Calculated properties

CuMg3RhY3Zn (P-62c), [1-100]–[11-20] shear strain: +1.12% by r2SCAN → density of states within about 0.4 eV of the Fermi level 0.679 states/eV per atom, energy relative to the unstrained cell 0.195 meV/atom, shear stress 0.271 GPa
Mo2WVSe5Te3 (Pm), at 4.5 GPa by r2SCAN+D3(BJ) (remark: doubtful: the average over energy may be far from the value at the Fermi level itself, and can even change the other way) → density of states within about 0.4 eV of the Fermi level 0.343 states/eV per atom
CNb5Sn3 (P6_3/mcm), in the unit cell of Nb5Al3C by PBEsol → density of states within about 0.4 eV of the Fermi level 0.557 states/eV per atom
As2Ga2In5Sb5 (R3m), external pressure of 3 GPa by optB88-vdW → density of states within about 0.4 eV of the Fermi level 0.056 states/eV per atom
Cu2GeHgS4 (Ama2) by HSE06 → density of states within about 0.4 eV of the Fermi level 0.198 states/eV per atom
STe7Ti2W2 (P3m1) by r2SCAN → density of states within about 0.4 eV of the Fermi level 0.331 states/eV per atom
Fe5GaIn2 (P4/mmm) by GAM → density of states within about 0.4 eV of the Fermi level 0.865 states/eV per atom, spin polarisation near the Fermi level -68.58 %, largest spin moment on one atom 2.975 μB
HfP4Ta6 (P-6m2) by vdW-DF3-opt1 → density of states within about 0.4 eV of the Fermi level 0.663 states/eV per atom
Au2Ba (Cmmm) by HSE06 → density of states within about 0.4 eV of the Fermi level 0.324 states/eV per atom, shear modulus (Hill average) 19.12 GPa, Young's modulus (Hill average) 50.40 GPa, Poisson's ratio (Hill average) 0.318, longitudinal speed of sound in a polycrystal 2.651 km/s, transverse speed of sound in a polycrystal 1.369 km/s
α-C2SiTi3, [11-20]–[0001] shear strain: +2.25% by HSE06 → density of states within about 0.4 eV of the Fermi level 0.254 states/eV per atom
AgMgSe4Zn2 (Ama2) by r2SCAN+SOC → density of states within about 0.4 eV of the Fermi level 0.384 states/eV per atom
C8Si5W3 (P3m1) by rSCAN → density of states within about 0.4 eV of the Fermi level 0.341 states/eV per atom
BaSrCaFeO6 (P42/mmc) by SOGGA → density of states within about 0.4 eV of the Fermi level 0.470 states/eV per atom, spin polarisation near the Fermi level -49.46 %, largest spin moment on one atom 2.251 μB
Hf3NbRh12 (Im-3m), external pressure of 6 GPa by r2SCAN → density of states within about 0.4 eV of the Fermi level 0.735 states/eV per atom
As3Mg2Ni10P (C2), (010) biaxial strain, ε = -1.5% by r2SCAN → density of states within about 0.4 eV of the Fermi level 0.587 states/eV per atom, energy relative to the unstrained cell 3.942 meV/atom, mean in-plane stress, positive in tension -3.039 GPa
Mn3Ni2Pt (Pmma) by HSE06 → density of states within about 0.4 eV of the Fermi level 0.264 states/eV per atom, spin polarisation near the Fermi level -9.92 %, largest spin moment on one atom 4.030 μB